Crystal	System	Method	Remark	Bader charge of Hf with the core hole (hole charge included) [e]
aminated m-HfO2(001) (3.8 μ-NH2 nm⁻², 3.8 μ-OH nm⁻²)	surface Hf atom (bonded to 6 O, and to O of the adsorbate; 1.6 Å below the adsorbate-free surface's top heavy atom) beside reacted CoCp(CO)2 (turned into C7H7CoNO2 (with NH2 from the slab, on Hf)), coverage 0.95 per nm²	r²SCAN on r²SCAN+rVV10 geometries	the surface is metastable, as it has a lower form; other products may be lower; less sure, as electrons probably drifted into a level that the hole pulls down	2.76